Simulation summary

Formula  Symmetry  Case  Functional  Remark  Result
gas-phase dissociative ionization e⁻ + Zr(CH2Ph)Cl3 → ZrCl3⁺ + CH2Ph + 2 e⁻  -  -  r2SCAN-D4//ωB97X-D3(BJ)  not checked against measurements  thermochemical threshold Eth(0 K) 10.31 eV
amorphous phase of In-Ga-Zn-O with 3:1:2 cation stoichiometry  -  O atom (neighbours Ga at 2.02 Å (which has 6 O), In at 2.17 Å (6 O), In at 2.19 Å (6 O), In at 2.22 Å (6 O)), no defects, quench #3, broadening = 1 eV, energy calibrated to expt. ZnO peak  r2SCAN with half a core hole  such values missed their lab check; a learned potential made the glass  oxygen K-edge photoabsorption onset (defined by σ reaching 0.25 Mb) 531.75 eV; O K-edge XAS intensity-weighted average energy (IWAE, 528–548 eV) 538.50 eV; oxygen K-edge absorption peak energy (1st of 2 peaks) 533.5 eV; O K-edge absorption peak energy (2nd of 2 peaks) 538.4 eV
(100)-oriented LiF surface  -  reaction Li* + F* + SiBr4(g) → LiBr* + SiFBr3(g) at a top Li atom (originally bonded to 5 F), surface area of 1.18 nm² per cell  ωB97M-V//r2SCAN+rVV10  not checked against measurements  ligand-uptake reaction energy -0.26 eV
amorphous HfO2 with 6.7 OH per nm²  -  reaction O-[C3H9Si]* + HfCp2Cl2 → O-Hf(C5H5)2Cl* + [C3H9Si]Cl (HfCp2Cl2 = dichlorobis(cyclopentadienyl)hafnium) at a full inhibitor layer of (dimethylamino)trimethylsilane (bound by SiMe3(NMe2) + H* → SiC3H9* + C2H7N; 2.5 per nm²), 1.19 nm² cell  optB88-vdW//r2SCAN+rVV10  not checked against measurements; a higher saddle may lie on the way; an unconfirmed saddle; one patch of a glass that a learned potential made  transition-state energy referenced to the reactants at infinite separation 2.48 eV; Ea from the adsorbed state 3.52 eV
rutile cell of 12 TiO₂ formula units with 2 Ti replaced with Y and 1 O atom removed  -  minimum-energy configuration among those sampled, fully optimized, Pm symmetry, axes as in undistorted rutile, ordered a ≤ b  PBEsol  not checked against measurements; the rutile cell can't hold a distortion that may lower it; functionals disagree on whether it's polar; its symmetry isn't settled; undoped rutile TiO2 comes out much too soft; includes local shifts around the defects  mean polar off-centring of titanium along the a axis 0.046 Å; site-averaged Ti polar displacement δb 0.046 Å; mean Ti polar displacement ⟨uc⟩ 0.025 Å
MgO  Fm-3m  Ag on Mg's site, in its lowest form at each charge  r2SCAN  the supercell may bias an open shell's anisotropy; not checked against measurements  (dE_f/dε_∥)_min over orientations, (001) biaxial strain, tension positive, q = 0 -152 meV/%; (dE_f/dε_∥)_max over orientations, (001) biaxial strain, tension positive, q = 0 -41 meV/%; minimum ∂E_form/∂ε over orientations, uniaxial tension along [110] with lateral relaxation, charge state 0 -72 meV/%; strain derivative of the defect formation energy for uniaxial stress along [110] (tensile strain positive), charge state 0, maximum over defect orientations -20 meV/%
Si(NH₂)₃-NH₂ + 2 HF reaction in water (Si–N cleavage, silicon nitride cluster model)  -  with 3 extra waters treated explicitly, 1 mol L⁻¹ preassembled etchant, via an associative path other than the lowest path identified  PBE0-D3(BJ)/SMD//B3LYP-D4  this method missed its lab check; ωB97M-V's Si-N barriers are far below those from measured etch rates  Gibbs free energy barrier at 25 °C (largest rise from the reactants or any preceding minimum) 42.2 kJ/mol
CoSi₂  #225  Ruᵢ center  PBEsol on r2SCAN geometries  not checked against measurements  E_sol(Ru) vs. bulk Ru -0.55 eV
thermally driven ALD of rhodium on Rh(211) with [Rh(η5-C5H5)(η2-C2H4)2] in the first half-cycle and CH₃OH in the second  -  doses: 10 Pa for 2 s then 100 Pa for 10 s, with 5 s purges  a mean-field microkinetic model on RPBE//rev-vdW-DF2 (worse than guessing on published processes)  this model missed its lab check; every site acts as a step edge in the model; the precursor already loosens a ligand as it lands; the model has no sink for the precursor's carbon, so any that stays limits growth; no growth of Rh, with solid C favoured; that may be false, as this functional puts deposition too far uphill  net Rh loading per cycle at T = 100 °C 0.00 atoms/nm²; net Rh loading per cycle at T = 200 °C 0.00 atoms/nm²; net Rh loading per cycle at T = 300 °C 0.00 atoms/nm²; net Rh loading per cycle at T = 400 °C 0.00 atoms/nm²
PdH  Fm-3m  r2SCAN structure  PBEsol + Boltzmann transport with a constant mean free path  the same calculation in r2SCAN missed its lab check; the lattice has imaginary phonons at 295 K in one or more functionals  ordinary low-field Hall coefficient RH at 295 K (negative for electrons) -0.270 ×10⁻¹⁰ m³/C
amorphous phase of In-Ga-Zn-O with 1:3:6 cation stoichiometry  -  Zn atom (bonded to 6 O; 3.48 Å from the defect) at an O vacancy (charge 0; the missing O was bonded to 2 In, 1 Ga and 1 Zn; nearest metals Zn at 1.8 Å, In at 1.8 Å, Ga at 2.3 Å, In at 2.6 Å and Zn at 3.3 Å)  LAK on r2SCAN geometries  such values missed their lab check; a learned potential made the glass; it may ionize in a larger cell; the sign means little, as η is near 1  nuclear quadrupole coupling constant C_Q of ⁶⁷Zn -20.5 MHz
dissociation of ZrF₄(AsH₃) into ZrF₃(AsH₃) and F in the gas phase  -  -  B2GP-PLYP-D3(BJ)//ωB97X-D3(BJ)  not checked against measurements  ΔE_diss(0 K) 6.74 eV